rock-salt TiC (space group Fm-3m), Hf on Ti's site; PBEsol (remark: not checked against measurements); triply degenerate eigenvalue of the elastic dipole tensor (> 0 for dilatation of the crystal) 8.5 eV